Simulation summary

* rhombohedral F3O4PSn3 in No. 146: r²SCAN enthalpy of formation -2.17 eV/atom
* MgIn2SeS3 in P1, +3.6% uniaxial strain along [100]: r²SCAN E(ε) − E(0) 2.475 meV per atom, σ_uniaxial (tensile > 0) 0.877 GPa